LDA run on CaIn2 (space group P63/mmc), (11-20) surface, 4.9 Å film (remark: doubtful) finished: DOS near EF (about ±0.2 eV) = 0.777 states/eV per atom
PBE run on epsilon-Ag3Sn (space group Pmmn) finished: DOS near EF (about ±0.2 eV) = 0.272 states/eV per atom
r2SCAN run on Ca2CrO8W (space group I-4m2) finished: reciprocal of the direction-averaged inverse hole effective mass = 7.934 m_0, arithmetic mean of the Voigt and Reuss shear moduli = 30.73 GPa, polycrystalline Young's modulus (Hill) = 81.78 GPa, highest zone-center phonon frequency of the computed cell = 984.2 cm-1, E_mix (ref. CaCrO4 and CaWO4, both I41/amd) = 0.334 meV/atom
PET-MAD-S 1.6 (machine-learned potential) run on CuMg2 (space group Fddd) finished: ΔHf = -0.10 eV atom⁻¹; vs measured: formation enthalpy = -6.95 kcal/mol, or -0.1 eV/atom (298 K)
r2SCAN run on BeCdHgSe3 (space group P3m1) finished: ΔHf = -0.54 eV atom⁻¹
rev-vdW-DF2 run on Ta3NbS8 (space group C2/m), P substituting for S (site 3 of 4), 12.5% P finished: DOS near EF (about ±0.4 eV) = 0.441 states/eV per atom
PBE run on MoSi2-type AlCr2, (100) surface plane, 8.9 Å film (remark: doubtful) finished: γ_surf = 2.83 J/m^2
PBE run on HfTe2 (space group P-3m1), In(Hf) defect, 1 in 9 finished: DOS near EF (about ±0.4 eV) = 0.300 states/eV per atom
HSE06 run on AlGaIn2Sb4 (space group Cm), (010) surface plane, 11.4 Å film finished: ionization potential (IP) = 5.02 eV
PBEsol run on W6Zr (space group Fmmm) finished: average volume per atom = 16.3 Å³ per atom
PBEsol run on TaNb2N3 (space group P-6m2), V substituting for Ta, 1 in 4 finished: substitutional energy = 0.23 eV
PBE run on Pb3Se2Te (space group C2/m), (010) surface plane, 6.7 Å film finished: mean nearest-neighbor separation = 3.067 Å, z_max − z_min of the slab's atomic positions = 4.666 Å, minimum nearest-neighbour distance = 3.030 Å
HSE06@PBE run on Al2CS (space group R3m), (11-20) surface, 13.8 Å film finished: ionization potential (IP) = 5.28 eV
PET-OMat-S (machine-learned potential) run on Al4As5In2N (space group P3m1), neutral V(As) defect (site 2 of 5), 36-atom cell, from the pure elements finished: defect formation energy = 3.45 eV
LDA run on hcp Re (space group P63/mmc) finished: DOS near EF (about ±0.2 eV) = 0.784 states/eV per atom
LDA run on Ge5Si (space group I-4m2), (100) surface plane, 4.0 Å film, hydrogen-capped finished: surface formation energy with respect to the bulk and H2 molecules = 0.121 J/m^2